First-principles data

We ran r2SCAN on Li2ZnGeS4 [Ama2, no. 40] (remark: doubtful) and found that its conduction-band effective mass is 0.36 m_0.
We ran vdW-DF2 on NbRu2Zn [Fm-3m, no. 225] and found that its density of states within about 0.2 eV of the Fermi energy is 0.924 states/eV per atom and its average electron speed at the Fermi level is 3.387 10⁵ m/s.
We ran r2SCAN on La2VNiO6 [R-3, no. 148] (-0.5% biaxial strain in the (0001) plane) (remark: not the ground state) and found that its largest local magnetic moment (spin contribution) is 1.618 Bohr magnetons, its strain energy per atom is 0.751 meV atom⁻¹ and its mean in-plane normal stress in the tension-positive convention is -1.747 GPa.
When MgTiCuGa [Pmmm] is calculated with rMS-RPBEl, the density of states within about 0.2 eV of the Fermi energy is 0.553 states/eV per atom and the average electron speed at the Fermi level is 3.997 10⁵ m/s.